According to CCSD(T)//ωB97X-D3(BJ), the gas-phase dissociative electron attachment e⁻ + IrOBr3 → IrBr3 + O⁻ (remark: not checked against measurements; some of this molecule's thresholds have a large triples correction) has a minimum energy thermochemically required for the reaction at 0 K of 2.72 eV.

According to ωB97M-V//ωB97X-D3(BJ), F⁻ production by DEA to gas-phase MoF4(NH2) with MoF3(NH2) as the neutral fragment (remark: not checked against measurements) has a minimum energy thermochemically required for the reaction at 0 K of 1.21 eV.

At the r²SCAN-D4//ωB97X-D3(BJ) level, the gas-phase ion-pair formation e⁻ + tmeda → (CH3)2NCH2CH2N(CH2)CH3⁺ + H⁻ + e⁻ (parent molecule: tetramethylethylenediamine) (remark: not checked against measurements) shows a minimum energy thermochemically required for the reaction at 0 K of 8.20 eV.

At the ωB97M-V//ωB97X-D3(BJ) level, the gas-phase dissociative electron attachment e⁻ + Ir(C5Me5) → Ir⁻ + C5Me5 (remark: not checked against measurements; a ground state's spin is unsure) shows a minimum energy thermochemically required for the reaction at 0 K of 1.58 eV.

According to PBE0-D3(BJ)//ωB97X-D3(BJ), the gas-phase dissociative electron attachment e⁻ + Mg(NH2)(NEt2) → Mg(NH2)⁻ + NEt2 (remark: not checked against measurements) has a minimum energy thermochemically required for the reaction at 0 K of 1.84 eV.

At the ωB97M-V//ωB97X-D3(BJ) level, the gas-phase ion-pair formation e⁻ + nBuSH → CH3CH2CH2CH2S⁺ (rearranged) + H⁻ + e⁻ (parent molecule: 1-butanethiol) (remark: not checked against measurements) shows a minimum energy thermochemically required for the reaction at 0 K of 9.02 eV.

According to r²SCAN-D4//ωB97X-D3(BJ), e + SiH2(NCO) → NCO + SiH2+ + 2e (dissociative ionization, gas phase) (remark: not checked against measurements) has a minimum energy thermochemically required for the reaction at 0 K of 13.12 eV.

At the ωB97M-V//ωB97X-D3(BJ) level, the gas-phase dissociative ionization e⁻ + InCl3(py) → InCl2(py)⁺ + Cl + 2 e⁻ (py: pyridine) (remark: not checked against measurements) shows a minimum energy thermochemically required for the reaction at 0 K of 10.49 eV.

According to PBE0-D3(BJ)//ωB97X-D3(BJ), the gas-phase dissociative electron attachment e⁻ + Si(NH2)(NMe2) → Si(NH2)⁻ + NMe2 (remark: not checked against measurements; a ground state's spin is unsure) has a minimum energy thermochemically required for the reaction at 0 K of 3.48 eV.

According to CCSD(T)//ωB97X-D3(BJ), electron-impact ion-pair formation from gas-phase MoF(OH) yielding MoF⁺ and OH⁻ (remark: not checked against measurements) has a minimum energy thermochemically required for the reaction at 0 K of 10.46 eV.

At the PBE0-D3(BJ)//ωB97X-D3(BJ) level, H⁻ production by DEA to gas-phase Ti(O)H2 with Ti(O)H as the neutral fragment (remark: not checked against measurements) shows a minimum energy thermochemically required for the reaction at 0 K of 1.93 eV.

At the B2GP-PLYP-D3(BJ)//ωB97X-D3(BJ) level, e + Co(CO)(NO)(OH2) → NO + Co(CO)(OH2)+ + 2e (dissociative ionization, gas phase) (remark: not checked against measurements) shows a minimum energy thermochemically required for the reaction at 0 K of 7.13 eV.